First-principles data

GFN1-xTB (tight binding) gives Sn-site Sb in ordered Sn₀.₁₂₅Si₀.₃₇₅Ge₀.₅ [#156] (1 out of 4) a mean density of states in a window of roughly ±0.4 eV centred on E_F of 0.164 states/eV per atom.

PBE+D3(BJ) gives HfTe₂ [#12] a mean density of states in a window of roughly ±0.4 eV centred on E_F of 0.285 states/eV per atom, a Drude plasma energy ħω_p averaged over directions of 2.833 eV and a direction-averaged resistivity scaling figure of merit (ρ_0λ) of 33.47 10⁻¹⁶ Ω m².

RPBE+U predicts that InO₃Ti [#161] has a mean density of states in a window of roughly ±0.4 eV centred on E_F of 0.352 states/eV per atom.

WC predicts that Te-site Br (next to 3 V) in S₂Te₂VW [#156] (1 out of 8) (remark: doubtful) has a mean density of states in a window of roughly ±0.4 eV centred on E_F of 0.346 states/eV per atom and a spin polarization around the Fermi energy of -23.67 %.

GGA-PBEsol gives Ta-site vanadium in anti-CdI2-type CTa₂ (1 out of 18) a mean density of states in a window of roughly ±0.4 eV centred on E_F of 0.305 states/eV per atom.

GGA-PBEsol gives a neutral B monovacancy (site 2 of 2) in B₂CoMn [#119] (periodic cell with 32 atoms) a mean density of states in a window of roughly ±0.4 eV centred on E_F of 0.742 states/eV per atom, a spin polarization around the Fermi energy of 22.08 %, a total spin magnetic moment of the cell of 9.223 μB and a max. atomic spin moment m_s of 1.590 μB.

rev-vdW-DF2 predicts that ordered NbAs₀.₅P₀.₅ [#44] has a mean density of states in a window of roughly ±0.4 eV centred on E_F of 0.311 states/eV per atom.

GGA-PBE gives a neutral O monovacancy in rutile CrO₂ [#136] (periodic cell with 24 atoms) a mean density of states in a window of roughly ±0.4 eV centred on E_F of 0.353 states/eV per atom, a spin polarization around the Fermi energy of 98.49 %, a total spin magnetic moment of the cell of 18 μB and a max. atomic spin moment m_s of 2.373 μB.

r²SCAN predicts that Ru4CoNiAl6 [Cmmm] (remark: doubtful) has a mean density of states in a window of roughly ±0.4 eV centred on E_F of 0.420 states/eV per atom and a spin polarization around the Fermi energy of -19.38 %.

r²SCAN gives a neutral N interstitial defect in AsCuGe [#216] (periodic cell with 24 atoms) a mean density of states in a window of roughly ±0.4 eV centred on E_F of 0.296 states/eV per atom.

r²SCAN gives Ta-site Bi in CNTaW [#25] (dopant: Bi, 12.5%) a mean density of states in a window of roughly ±0.4 eV centred on E_F of 0.151 states/eV per atom.

GGA-PBE predicts that Cl substituting for B (site 1 of 2) in TaNbB2 [Amm2] (7.14% Cl) has a mean density of states in a window of roughly ±0.4 eV centred on E_F of 0.337 states/eV per atom.

r²SCAN predicts that a neutral Ta vacancy in TaW2N3 [R32] (24-atom cell) has a mean density of states in a window of roughly ±0.4 eV centred on E_F of 0.304 states/eV per atom.

GGA-PBEsol gives a neutral C monovacancy in CHf₄N₃ [#65] (periodic cell with 32 atoms) a mean density of states in a window of roughly ±0.4 eV centred on E_F of 0.291 states/eV per atom.

GGA-PBE predicts that a sheet of MgSnTe₄Ti has a mean density of states in a window of roughly ±0.4 eV centred on E_F of 0.520 states/eV per atom, a spin polarization around the Fermi energy of 38.43 % and a max. atomic spin moment m_s of 0.485 μB.

GGA-PBEsol gives a neutral N interstitial defect in BW₂ [#140] (periodic cell with 24 atoms) a mean density of states in a window of roughly ±0.4 eV centred on E_F of 0.515 states/eV per atom.

GGA-PBE gives Al-site Ga (next to 8 Rh) in Al₅IrRh₄ [#83] (1 out of 15) (remark: doubtful) a mean density of states in a window of roughly ±0.4 eV centred on E_F of 0.282 states/eV per atom.

PW91 gives Co-site Ni (site 2 of 2) in Co₆MoTa [#187] (1 out of 18) a mean density of states in a window of roughly ±0.4 eV centred on E_F of 0.947 states/eV per atom, a spin polarization around the Fermi energy of -0.20 %, a total spin magnetic moment of the cell of 0.218 μB and a max. atomic spin moment m_s of 0.019 μB.

DFT-LDA gives N-site C (site 2 of 3) in ordered Hf₀.₆Ti₀.₄N [#166] (dopant: C, 20%) a mean density of states in a window of roughly ±0.4 eV centred on E_F of 0.361 states/eV per atom.

r²SCAN predicts that KNb₂O₆Sc [#123] has a mean density of states in a window of roughly ±0.4 eV centred on E_F of 0.473 states/eV per atom.

r²SCAN predicts that Ta-site Nb in HfSiTa [#69] (dopant: Nb, 25%) has a mean density of states in a window of roughly ±0.4 eV centred on E_F of 0.500 states/eV per atom.

GGA-PBEsol predicts that ordered Zr₀.₄Ti₀.₆N [#12] has a mean density of states in a window of roughly ±0.4 eV centred on E_F of 0.402 states/eV per atom.

SCAN gives AlNi [#65] (at a (110) biaxial strain of +1.6%) a mean density of states in a window of roughly ±0.4 eV centred on E_F of 0.419 states/eV per atom.

GGA-PBEsol predicts that A15 Nb3Ge [Pm-3n] (remark: doubtful) has a mean density of states in a window of roughly ±0.4 eV centred on E_F of 1.032 states/eV per atom.